DFT results

compound  space group  method  result
C19H15ClN4O  Cc  r2SCAN+rVV10  first-neighbor distance r(H–N) 1.01 Å; first-neighbor distance r(C–H) 1.08 Å; first-neighbor distance r(C–O) 1.25 Å; first-neighbor distance r(C–N) 1.30 Å; nearest-neighbour spacing d(C–C) 1.37 Å; first-neighbor distance r(C–Cl) 1.74 Å
AuSn4Te5  I4/mmm  r2SCAN+rVV10  DOS(EF) 0.33 per eV per atom
Ca4InSnP2  Amm2  r2SCAN+rVV10  stiffness coefficient c11 95.7 GPa; stiffness coefficient c12 16.0 GPa; stiffness coefficient c13 20.6 GPa; stiffness coefficient c22 61.5 GPa; stiffness coefficient c23 22.4 GPa; stiffness coefficient c33 52.5 GPa
PdNi3Ti2ZrAs4  Pm  r²SCAN  main component Vzz of the EFG tensor at Zr 5.04 ×10²¹ V/m²; η of the EFG at Zr 0.81; magnitude of the Zr quadrupole coupling constant 21.5 MHz; highest zero-field quadrupole resonance frequency of the Zr nuclei 5.86 MHz